CdMgSeS (Pmm2, No. 25), biaxially strained by -1.5% in the (001) plane; HSE; longest Se bond length in the first coordination shell: 2.802 Å; strain along the (001) plane normal: 1.151 %
Ba6Se3TeS2 (C2/m, No. 12), biaxially strained by -1% in the (001) plane; r²SCAN; longest Se bond length in the first coordination shell: 3.344 Å; strain along the (001) plane normal: 0.634 %